Computed values

Task: estimate the r2SCAN+rVV10 with HSE06 band edges result for P42/mnm ZnF2(100) on Fd-3m Ge(110).
Answer: band offset VBM(film) − VBM(substrate) -4.97 eV and band offset CBM(film) − CBM(substrate) 0.514 eV

Task: estimate the r2SCAN+rVV10 with HSE06 band edges result for B1 KF(100) with a cubic PbSe(100) overlayer.
Answer: band offset VBM(film) − VBM(substrate) 4.68 eV and band offset CBM(film) − CBM(substrate) -3.41 eV

Task: estimate the r2SCAN+rVV10 with HSE06 band edges result for tetragonal AgYTe2(001) with an orthorhombic ScAlN2(010) [wurtzite (10-10)] overlayer.
Answer: band offset VBM(film) − VBM(substrate) -1.35 eV and band offset CBM(film) − CBM(substrate) 1.42 eV

Q: What does r2SCAN+rVV10 with HSE06 band edges give for R-3 ZnSnF6(01-12) on I4/mcm Ba3SiO5(110)?
A: The band offset VBM(film) − VBM(substrate) is -3.90 eV and the band offset CBM(film) − CBM(substrate) is -2.51 eV.

Q: What does r2SCAN+rVV10 with HSE06 band edges give for rhombohedral ZnTiO3(10-14) with a monoclinic ScTaO4(110) overlayer?
A: The band offset VBM(film) − VBM(substrate) is 0.416 eV and the band offset CBM(film) − CBM(substrate) is 1.45 eV.

Task: estimate the r2SCAN+rVV10 with HSE06 band edges result for Pm-3m ScF3(110) on I-42d CuGaSe2(110).
Answer: band offset VBM(film) − VBM(substrate) -5.79 eV and band offset CBM(film) − CBM(substrate) 1.64 eV

Q: What does r2SCAN+rVV10 with HSE06 band edges give for cubic BP(110) with a cubic BaSnO3(110) overlayer?
A: The band offset VBM(film) − VBM(substrate) is -2.53 eV and the band offset CBM(film) − CBM(substrate) is -1.90 eV.

Q: What does r2SCAN+rVV10 with HSE06 band edges give for orthorhombic Sb2Se3(100) with a rhombohedral BiFeO3(11-20) overlayer?
A: The band offset VBM(film) − VBM(substrate) is -1.48 eV and the band offset CBM(film) − CBM(substrate) is 0.559 eV.